Simulation summary

We ran r²SCAN+U shifted to the HSE06 gap on triclinic GeLaMnO5 in P-1 and found that its lowest photon energy with direct absorption coefficient α_dir ≥ 1 μm⁻¹ is 3.21 eV, its calculated excess of the optical onset over the energy gap is 0.24 eV, its lowest photon energy with direct absorption coefficient α_dir ≥ 10 μm⁻¹ is 4.15 eV, its α at 589 nm (direct transitions only) is 0.00 per μm and its photovoltaic efficiency limit of a 0.5 μm film from direct optical transitions is 2.2 %.